## ZrTi2N3 (P-3m1, trigonal)
PET-OMAD-S (machine-learned potential) results
volume: 10.1 Å³ per atom